PBEsol run on tetragonal AgCuAl2 (No. 99), -3% uniaxial strain along [100] (remark: doubtful) finished: energy relative to the unstrained cell = 4.704 meV/atom
SevenNet-l3i5+D3(BJ) (machine-learned potential) run on GeSi3O8 (C2), +2.4% uniaxial strain along [010], other dimensions held finished: energy relative to the unstrained cell = 1.296 meV/atom, uniaxial stress, positive in tension = 1.228 GPa
SevenNet-l3i5 (machine-learned potential) run on GeSc2SeTe3 (Imm2), -3.6% biaxial strain in the (001) plane, other dimensions held finished: energy relative to the unstrained cell = 29.38 meV/atom, mean in-plane stress, positive in tension = -5.134 GPa
PET-OMat-S (machine-learned potential) run on monoclinic ZnCd2Hg3S3Te3 (No. 8), -1% biaxial strain in the (001) plane finished: energy relative to the unstrained cell = 1.491 meV/atom, mean in-plane stress, positive in tension = -0.801 GPa